Calculated properties

HSE06 on r2SCAN+rVV10 geometries run on a free-standing (110) film of 6 cation layers cut from tetragonal (P42/nmc) HfO2, indexed on a 3.6 × 3.6 × 5.2 Å cell, with 1 NH3 taken up on each face per 26 Å² cell (remark: not checked against measurements; the film left that phase as it relaxed, and what it became depends on the search; sensitive to the arrangement of H; the k-mesh can miss a band edge) finished: ionisation energy (mean of both faces) = 6.66 eV, electron affinity (mean of both faces) = 1.39 eV, calculated band gap (counting any surface states) = 5.3 eV
r2SCAN run on 4H-silicon carbide, B–P defect pair (B_{Si}–P_{Si}), 4H polytype, charge 0, on the Si site with 4 C at 1.89 to 1.90 Å and the Si site with 4 C at 1.88 to 1.89 Å, atom: B with 4 C at 1.74 to 1.84 Å, part of the defect finished: Bader charge of B (ground state) = 1.70 e
HSE06-D3(BJ) on r2SCAN+rVV10 geometries run on one H2O molecule on free-standing monolayer h-BN with a ten-atom hole (two fused rings) whose 8 rim atoms each carry one H, the relaxed defect's two sides differ, and one is called the upper (remark: r2SCAN+rVV10 missed its lab check on the few such cases measured; the molecule can also react with the sheet; partly strain, at r2SCAN+rVV10's lattice constant; only a gas that has settled in a well meets a barrier) finished: energy relative to the free gas (at the transition state for passing through) = -0.169 eV
transition-state theory with Eckart tunneling on PW6B95-D3(BJ)//ωB97X-D3(BJ) run on gas-phase ligand-exchange reaction MoCl₄ + Zn(C₂H₅)₂ → Mo(C₂H₅)Cl₃ + Zn(C₂H₅)Cl (remark: not checked against measurements; a lower saddle may exist; overstated, as the saddle lies below the reactants) finished: log10 of the rate constant in cm³ molecule⁻¹ s⁻¹ (100 °C, high-pressure limit) = -13.9, log10 of the rate constant in cm³ molecule⁻¹ s⁻¹ (200 °C, high-pressure limit) = -14.2, log10 of the rate constant in cm³ molecule⁻¹ s⁻¹ (300 °C, high-pressure limit) = -14.4, log10 of the rate constant in cm³ molecule⁻¹ s⁻¹ (400 °C, high-pressure limit) = -14.5
r2SCAN with HSE06 band edges run on HfZrO₄ (HZO) (space group P-1, No. 2), H interstitial (Hᵢ), an ordered alloy, with the pure elements as reservoirs (remark: a lower state may be missing; not checked against measurements) finished: formation energy with Fermi level in mid gap = 0.08 eV, most stable charge with Fermi level in mid gap = 1 e
rev-vdW-DF2 run on the reaction Ru(cymene)(chd)* → Ru(cyclo[CH2CHCHCHCHCH])(cymene)* + H* on Ru(0001) precovered with 3.8 NH per nm², 1.59 nm² cell, chd: 1,3-cyclohexadiene, cymene: p-cymene (remark: this method missed its lab check on clean surfaces' barriers; any barrier to entering the layer is left out) finished: energy of the transition state relative to the gas-phase reactant = -0.21 eV
transition-state theory on r2SCAN+rVV10 run on amorphous Al₂O₃ with 7.2 OH per 100 Å² of surface, reaction C4H11O3Si* + H* → Si(nBu)(OH)3 at a full inhibitor layer of butyltrihydroxysilane (bound by Si(nBu)(OH)3 + OH* → SiC4H11O3* + H2O; 3.6 per nm²), 1.11 nm² cell (remark: this method missed its lab check on layers' densities and losses; one patch of a glass that a learned potential made; the slab has a lower form; with estimated vibrations) finished: log10 of the net rate per site in s⁻¹, ignoring competing reactions (150 °C) = -11.9, log10 of the net rate per site in s⁻¹, ignoring competing reactions (250 °C) = -6.0, log10 of the net rate per site in s⁻¹, ignoring competing reactions (350 °C) = -1.9, log10 of the net rate per site in s⁻¹, ignoring competing reactions (450 °C) = 0.9
r2SCAN+rVV10 on rescaled rev-vdW-DF2 geometries run on substitutional O at the Ta site 0.8 Å below the Si-terminated TaSi₂(10-12) surface, O relaxes off the site (remark: the same calculation in rev-vdW-DF2 missed its lab check on pure metals; a host atom moved far off its site; metastable, as a structure with a displaced host atom lies lower) finished: substitution energy (O taken from gaseous H2O minus H2, Ta returned to solid Ta) = 1.84 eV, segregation energy (from the like site 4.2 Å deep, negative if this site is favored) = -2.37 eV
transition-state theory on HSE06-D3(BJ)//r2SCAN+rVV10 with a ωB97M-V cluster correction run on NH₂/NH-terminated β-Si₃N₄(10-10) (4.5 NH₂/nm², 4.5 NH/nm²), etch step (*N)3Si(NH2) + H2O(g) → (*N)3Si(OH) + NH3(g) (H2O replacing NH2), 1.32 nm² cell (remark: r2SCAN+rVV10 missed its lab check on barriers) finished: log10 of the rate of crossing the barrier in s⁻¹ (from the gas at 1 Torr, per free site, 25 °C) = -11.9, log10 of the rate of crossing the barrier in s⁻¹ (from the gas at 1 Torr, per free site, 250 °C) = -6.0, log10 of the rate of crossing the barrier in s⁻¹ (from the gas at 1 Torr, per free site, 600 °C) = -2.8, log10 of the rate constant of crossing the barrier in s⁻¹ (from the adsorbed state, 25 °C) = -10.3, log10 of the rate constant of crossing the barrier in s⁻¹ (from the adsorbed state, 250 °C) = -0.8, log10 of the rate constant of crossing the barrier in s⁻¹ (from the adsorbed state, 600 °C) = 4.1
r2SCAN with a full core hole run on amorphous InGaZnO4, O atom (neighbours Ga at 1.81 Å (which has 4 O), Ga at 1.94 Å (5 O), In at 2.07 Å (5 O)), defect-free, quenched sample 6, 1 eV broadening, energy scale calibrated to ZnO's measured peak (remark: not checked against measurements; a learned potential made the glass) finished: peak cross-section of the O K-edge absorption (1st of 4 peaks) = 1.08 Mb, peak cross-section of the O K-edge absorption (2nd of 4 peaks) = 0.69 Mb, peak cross-section of the O K-edge absorption (3rd of 4 peaks) = 0.77 Mb, peak cross-section of the O K-edge absorption (4th of 4 peaks) = 0.57 Mb
ωB97M-V//ωB97X-D3(BJ) run on the gas-phase dissociative ionization e⁻ + TeH(CF3) → TeH + CF3⁺ + 2 e⁻ (remark: not checked against measurements) finished: thermochemical threshold energy at 0 K = 11.10 eV
r2SCAN+rVV10 run on amorphous Si₄₀O₄₀N₁₈C₁₀H₁₄ cell representing SiOCN with 11 at.% H, one He atom, at one cell's lowest site, centred 2.85 Å from the nearest atom of the undisturbed glass, closest contact He to H 2.84 Å, at rest (remark: the glass is a bond-switching model) finished: Bader charge of He = -0.01 e, largest displacement of an atom of the glass = 0.01 Å, strain energy of the glass = 0.00 eV
scalar-relativistic r2SCAN run on isolated neutral Cl–Sb atom pair, lowest electronic state found, spin-unrestricted finished: expectation value of S² (0.25 Å apart) = 0.00, expectation value of S² (0.3 Å apart) = 0.00, expectation value of S² (0.35 Å apart) = 0.00, expectation value of S² (0.4 Å apart) = 0.00, expectation value of S² (0.45 Å apart) = 2.00, expectation value of S² (0.5 Å apart) = 6.01
RPBE run on near-interface Ge dangling bond with two Si and one Ge back-bonds at SiO₂ on strain-relaxed Si₀.₇₅Ge₀.₂₅(001), 1.4 Å into the Si0.75Ge0.25 from interface 1, total charge 0, reaction: Ge• + H2 → Ge-H + H (remark: one path at one site in one model; the released atom ends up bonded, not free; the reactants have a lower arrangement; the same calculation in HSE06 missed its lab check) finished: forward barrier = 1.38 eV, reaction energy (final less initial state) = 0.43 eV
r2SCAN-D4//ωB97X-D3(BJ) run on electron ionization of gaseous W(CO)₂(NO) with neutral loss of W(CO)₂ to leave NO⁺ and 2 free electrons (remark: not checked against measurements) finished: thermochemical threshold energy at 0 K = 13.25 eV
optB86b-vdW run on an antiparallel bilayer of WSi2N4 on MoSi2N4 in AbBcBbA CbBaBbC stacking, sites lettered from the bottom, anions in capitals, strained to a common lattice (remark: not checked against measurements) finished: valence band maximum relative to the vacuum above = -5.325 eV, conduction band minimum relative to the vacuum above = -3.801 eV
r2SCAN run on monoclinic zirconia (space group P2₁/c, No. 14), O vacancy (V_{O}), on the O site with 3 Zr neighbours at a mean 2.09 Å, net spin 0 μB at charge +2 and 1 μB at charge +1 finished: mass-weighted displacement ΔQ between the charge states (+2/+1) = 2.59 amu^½ Å, largest displacement of an atom between the charge states (+2/+1) = 0.19 Å
r2SCAN run on one added water molecule (whole or as two hydroxyls) in amorphous Ga-Zn oxide (Ga:Zn = 5:1), at a site beside a void where it rests at charge 0 as two hydroxyls, with O bonded to Ga at 1.91 Å, Zn at 2.08 Å, and O bonded to Ga at 1.95 Å, Zn at 2.08 Å, Ga at 2.09 Å, Fermi level at the conduction band minimum, against water vapour (remark: a learned potential made the glass; not checked against measurements, and a related check on crystals missed; without dispersion; one site in one model) finished: formation energy (charge 0) = -0.78 eV
RPBE run on Co adatom on Co(0001), ε_biax = +3% finished: distance to the nearest Co atom (at its lowest site) = 2.28 Å, height above the clean surface's outermost atom (at its lowest site) = 1.69 Å, Bader charge (at its lowest site) = 0.03 e, magnitude of its Hirshfeld spin moment (at its lowest site) = 2.16 μB, energy in the hcp hollow less that in the fcc hollow = -0.108 eV
PBE0-D3(BJ)//ωB97X-D3(BJ) run on gas-phase dissociative ionization e⁻ + Mo(cod)(CO)2 → Mo(CO)2⁺ + cod + 2 e⁻, cod: 1,5-cyclooctadiene (remark: not checked against measurements) finished: thermochemical threshold energy at 0 K = 10.07 eV
transition-state theory on r2SCAN+rVV10 (no better than guessing on published processes) run on bare Mo(110) versus β-Si3N4(0001) with 6.0 OH and 6.0 NH per nm², initial uptake of MoCl5 after the inhibitor pyridine (100 Pa; a layer with a one-molecule gap in each cell wherever it stays), precursor at 10 Pa (remark: this method missed its lab check on sticking probabilities; first steps on ideal surfaces, not a film's selectivity; the limits are for a further step that takes 1 s or no time; the slab has a lower form; this approach missed its lab check on selectivity; uptake on Mo(110) may be too high; uptake on hydroxylated Si3N4 may be too high) finished: lower limit of log10 of the uptake rate on Mo(110) over that on hydroxylated Si3N4 (250 °C) = 0.0, upper limit of log10 of the uptake rate on Mo(110) over that on hydroxylated Si3N4 (250 °C) = 4.8
r2SCAN-D4//ωB97X-D3(BJ) run on appearance of O⁺ from gaseous Si(O)H under electron impact (co-products: SiH + 2 e⁻) (remark: not checked against measurements) finished: thermochemical threshold energy at 0 K = 19.92 eV
ωB97M-V/C-PCM//B3LYP-D4 run on oxidation of the Ge–Si bond in the SiGe cluster model Ge(SiH₃)₃-SiH₃ by H₂O₂ in aqueous solution, 3 further explicit waters, etchant at 1 mol/L, one-step oxidation (remark: this method missed its lab check) finished: Gibbs energy of the reactant complex relative to the separated reactants (25 °C) = 34.1 kJ/mol, Gibbs energy of the transition state relative to the separated reactants (Ge-O forms, Si-O forms, Ge-Si breaks, O-O breaks and 3 H transfers, 25 °C) = 136.7 kJ/mol, Gibbs energy of the product complex relative to the separated reactants (25 °C) = -375.8 kJ/mol
HSE06 run on 2H-aluminum nitride, Li–vacancy defect pair (Li_{Al}–V_{N}), in its lowest form at each charge (remark: not checked against measurements) finished: transition level above valence band (+1/0) = 1.88 eV, pressure coefficient of the transition level's height above the valence band (+1/0) = -25 meV/GPa, pressure coefficient of the transition level's depth below the conduction band (+1/0) = 69 meV/GPa
rev-vdW-DF2//r2SCAN+rVV10 run on atomic H adsorbed on fluorinated bixbyite In2O3(111), with 10.1 F per nm², coverage 0.56 per nm² (remark: not checked against measurements; a self-trapped state could be lower; the gap nearly closes, so it's sensitive to the cell and method; one of several forms of this termination) finished: adsorption energy (negative if bound) = -3.49 eV, adsorption energy (against half a free H2 molecule) = -1.06 eV
harmonic transition-state theory on optB88-vdW//rev-vdW-DF2 run on the reaction Mo(NH3)(CO)2* → Mo(CO)2* + NH3* on Mo/N-terminated β-Mo2N(001) (remark: the same calculation in rev-vdW-DF2 missed its lab check on barriers; the surface itself rearranges) finished: log10 of the forward rate constant in s⁻¹ (200 °C) = 0.6, log10 of the forward rate constant in s⁻¹ (300 °C) = 3.0, log10 of the forward rate constant in s⁻¹ (400 °C) = 4.6
ωB97M-V//ωB97X-D3(BJ) run on loss of CO from MnI(CO)₅ to give MnI(CO)₄ in the gas phase (remark: not checked against measurements) finished: bond dissociation energy at 0 K = 1.22 eV
scalar-relativistic r2SCAN run on isolated neutral Rh–I atom pair, lowest electronic state found, spin-unrestricted finished: expectation value of S² (0.8 Å apart) = 0.00, expectation value of S² (0.9 Å apart) = 0.00, expectation value of S² (1 Å apart) = 0.00, expectation value of S² (1.1 Å apart) = 0.00, expectation value of S² (1.2 Å apart) = 0.00, expectation value of S² (1.3 Å apart) = 2.00
PBEsol on HSE06 geometries run on amorphous Al₂O₃ on an amorphous InGaZn₄O₇ substrate, O vacancy with added 2 H (charge +2; 0.1 Å into the amorphous Al2O3 from the interface; nearest its centre are H at 0.9 Å, H at 1.3 Å and Zn at 2.0 Å) in a stack (remark: atoms' shifts narrowly missed their lab check; one small model of the interface; includes a wider rearrangement of the stack; atoms move off their sites) finished: initial-state Zn 2p binding-energy shift caused by the defect (one atom 2.0 Å from the defect's centre) = 1.03 eV, initial-state O 1s binding-energy shift caused by the defect (one atom 2.0 Å from the defect's centre) = 1.43 eV, initial-state In 3d binding-energy shift caused by the defect (mean over 2 atoms 2.7 Å from the defect's centre) = 0.39 eV, initial-state O 1s binding-energy shift caused by the defect (one atom 2.9 Å from the defect's centre) = 0.84 eV, initial-state O 1s binding-energy shift caused by the defect (one atom 3.0 Å from the defect's centre) = 0.40 eV, initial-state O 1s binding-energy shift caused by the defect (one atom 3.1 Å from the defect's centre) = 0.43 eV
ωB97X-D3(BJ) run on gaseous BH2(CF3), name: (trifluoromethyl)borane finished: zero-point energy = 0.941 eV, lowest harmonic wavenumber = 122 cm-1, highest harmonic wavenumber = 2762 cm-1
HSE06 on r2SCAN geometries run on amorphous In-Ga-Zn oxide (In:Ga:Zn = 1:3:2), In atom (bonded to 4 O and 1 H; to 5 O without the defect; 2.22 Å from the defect) at an O vacancy holding one H (charge +1; as H on metal; the missing O was bonded to 2 In and 1 Ga; nearest metals Ga at 1.8 Å, In at 2.1 Å, In at 2.2 Å, Ga at 3.1 Å and Ga at 3.2 Å) (remark: such values missed their lab check, which had only other elements; a learned potential made the glass) finished: quadrupole coupling C_Q of ¹¹⁵In = 384 MHz
rev-vdW-DF2//r2SCAN+rVV10 run on hydrogen-covered Si(001) with a (2×1) reconstruction, neutral Bi atom on Si's site, 2.36 nm² cell (remark: r2SCAN+rVV10 missed its lab check; the dopant has lost some of that site's bonds) finished: segregation energy from the ninth atomic layer to the top atomic layer (negative if favourable) = -0.27 eV